Computed values

Al2GaNiRh2Ti3 (Amm2), neutral missing Rh atom, 27 atoms per supercell
functional: HSEsol
electronic DOS in a window of about ±0.4 eV centered on the Fermi energy: 0.349 states/eV per atom

MoNbSi (P-62m)
functional: PET-OMat-S (machine-learned potential)
bulk modulus K: 209 GPa